DFT results

FeO4 [I-42m], at 6 gigapascals by HSE06+D3 => lowest zone-center optical phonon frequency (negative if imaginary) 114.9 cm-1